the orthorhombic CsPbBr3 (010)/α-CdP2 (100) interface was studied in r²SCAN+rVV10 with HSE06 band edges, where its band offset VBM(film) − VBM(substrate) equals -0.326 eV and its band offset CBM(film) − CBM(substrate) equals -0.776 eV.
Sr on InP(001) was studied in r²SCAN with HSE06 band edges (remark: this method failed a lab check: a barrier's change between two contacts on one III–V crystal; this method failed a lab check: a barrier's change between two nitrides or other such compounds on Si or Ge), where its Schottky barrier Φn equals 0.0148 eV and its Schottky barrier Φp equals 1.32 eV.
Pt(001) on LiCl(110) (rock salt structure) was studied in r²SCAN+rVV10 with HSE06 band edges, where its Schottky barrier Φn equals 4.42 eV.
Within r²SCAN+rVV10 with HSE06 band edges, a hexagonal Nb4AlC3 (0001) contact on rhombohedral CuInO2 (11-20) (remark: this method failed a lab check: a barrier's change between two metals on one substrate) is found to have a Schottky barrier Φn of 0.261 eV and a Schottky barrier Φp of 1.43 eV.